{"formula": "YbGa", "sg": "Pm-3m", "case": "(110) surface, 12.4 Å film", "xc": "DFT (PBEsol)", "remark": "doubtful: two programs disagree under PBEsol", "density of states within about 0.2 eV of the Fermi energy [states/eV per atom]": 0.462}
{"formula": "RhLaP", "sg": "I4₁md", "case": "(110) surface plane, 7.2 Å thin film", "xc": "vdW-DF-cx", "density of states within about 0.2 eV of the Fermi energy [states/eV per atom]": 0.493}
{"formula": "Zn₂Cu₄Y₃", "sg": "C2/m", "case": "(110) surface plane, 3.9 Å thin film", "xc": "HISS", "density of states within about 0.2 eV of the Fermi energy [states/eV per atom]": 0.630}
{"formula": "Co₂Zr₃Mg", "sg": "P4/mmm", "xc": "DFT (PBEsol)", "density of states within about 0.2 eV of the Fermi energy [states/eV per atom]": 1.005, "spin polarisation near the Fermi level [%]": 0.99, "largest local magnetic moment (spin contribution) [μ_B]": 0.737}
{"formula": "Ir₂WTi₃", "case": "(110)-oriented film, approximately 9 Å thick, {110} in cubic notation, with rhodium replacing the outermost iridium", "xc": "HSE03", "density of states within about 0.2 eV of the Fermi energy [states/eV per atom]": 0.738}
{"formula": "Sn₂Te₃", "sg": "R3̄m", "case": "two-dimensional (2D) nanosheet, 3-layer", "xc": "HSE06 hybrid DFT", "remark": "doubtful", "density of states within about 0.2 eV of the Fermi energy [states/eV per atom]": 0.438}
{"formula": "rutile WO₂", "case": "(101) surface plane, 4.7 Å thin film", "xc": "DFT (PBEsol)", "density of states within about 0.2 eV of the Fermi energy [states/eV per atom]": 0.348}
{"formula": "ScBaAs", "sg": "P4/nmm", "case": "(101) surface plane, 11.9 Å thin film", "xc": "HSE06 hybrid DFT", "density of states within about 0.2 eV of the Fermi energy [states/eV per atom]": 0.767}
{"formula": "Zn₄AgBa₅", "sg": "P4/mmm", "case": "(110) surface plane, 11.3 Å thin film", "xc": "HSEsol", "density of states within about 0.2 eV of the Fermi energy [states/eV per atom]": 0.870}
{"formula": "Ca2MgAu", "sg": "P4/mmm", "case": "(110) surface, 10.2 Å film", "xc": "HSE06 hybrid DFT", "remark": "doubtful", "density of states within about 0.2 eV of the Fermi energy [states/eV per atom]": 0.708}
{"formula": "Al₃MnSc₃Si₂", "sg": "P6̄2m", "xc": "DFT-LDA", "remark": "not the ground state", "density of states within about 0.2 eV of the Fermi energy [states/eV per atom]": 0.661, "spin polarisation near the Fermi level [%]": -61.95, "largest local magnetic moment (spin contribution) [μ_B]": 1.541}
{"formula": "Ir4Al", "case": "(100) film, about 9 Å thick ({310} on the underlying cubic axes), with Co for the outermost Ir", "xc": "BEEF-vdW", "density of states within about 0.2 eV of the Fermi energy [states/eV per atom]": 1.077, "spin polarisation near the Fermi level [%]": -17.69, "largest local magnetic moment (spin contribution) [μ_B]": 1.875}